Simulation summary

With r2SCAN+rVV10, we obtain for Y replacing Sc in a sheet of scandium(III) selenide (1 in 14) a valence band maximum below the vacuum level of 6.71 eV. Calculations on a (112̄0)-oriented ScYCS surface (space group R3m) (7.1 Å film) with DFT-HSE06 yield a valence band maximum below the vacuum level of 3.77 eV. With SCAN, we obtain for a (100)-oriented Ga₃NP₂ surface (space group I4̄m2) (5.5 Å film) a valence band maximum below the vacuum level of 5.24 eV. With DFT-HSE06, we obtain for a (010)-oriented B₄PAs₂Sb surface (space group Cm) (8.5 Å film) a valence band maximum below the vacuum level of 5.72 eV.